With ωB97X-D3(BJ), we obtain for gaseous YBr2⁺ (singlet, cation of: yttrium dibromide) a distance from central Y to ligand Br of 2.476 Å and a Br-Y-Br bond angle of 114 °.